SnMoS2Se2 in Pm
functional: rVV10
formation enthalpy: -0.42 eV atom⁻¹

CoNi5 in C2/m
functional: PET-OMat-S (machine-learned potential)
formation enthalpy: 0.00 eV atom⁻¹